First-principles data

| Compound | Space group | System | lab value | Functional | Remark | Result |
|---|---|---|---|---|---|---|
| NbWS₄ | P2/m | - | - | rVV10 | - | lowest optical phonon frequency at Γ (imaginary shown as negative) 55.76 cm^-1 |
| Li₃InAl₂S₆ | I4̄ | - | - | DFT-r2SCAN | - | static ε_r 7 |
| NbOI3 | C2/m | - | - | DD-PBE0 | - | theoretical band gap 1.4 eV |
| face-centered cubic Au | - | uniaxially strained by +2% along [110] | unstrained Au (Fm-3m): electron–phonon coupling constant = 0.13 (femtosecond pump-probe reflectivity) | DFT-PBEsol | - | λ_e-ph 0.172; electronic MFP λ_e (T = 300 K) 35.63 nm |
| Hf₂TaSe₃Te₃ | P3m1 | - | - | DFT-r2SCAN | - | mean density of states in a window of roughly ±0.2 eV centred on E_F 0.392 states/eV per atom |
| ZrPdSn | F-43m | +1% biaxial strain in the (111) plane | - | DFT-PBEsol | - | lowest optical phonon frequency at Γ (imaginary shown as negative) 171.7 cm^-1 |
| YMg3Pt4Sb4 | P-43m | - | - | DFT-HSE06 | doubtful: it includes the strain energy of another functional's geometry | E_f -1.0 eV per atom |
| pyrite-type PtN₂ | - | uniaxially strained by -0.75% along [001] | - | DFT-r2SCAN | - | static ε_r 19 |
| Si₅C₃Sn₂ | Imm2 | - | - | OFR2 | - | average volume per atom 16 Å³ per atom |
| In₂Ga₂AsP₂Sb | P2 | - | - | DFT-r2SCAN | - | average volume per atom 26 Å³ per atom |
| Ce₂N₂Se | P3̄m1 | (0001) plane strained biaxially by -2% | - | DFT-HSE06 | - | lowest optical phonon frequency at Γ (imaginary shown as negative) 120.0 cm^-1 |
| ReCu₄In | F4̄3m | - | - | DFT-PBEsol | - | polycrystalline longitudinal elastic wave velocity v_l 4.703 km s⁻¹; polycrystalline transverse sound velocity 2.211 km s⁻¹; Debye characteristic temperature from elastic data 314.3 K |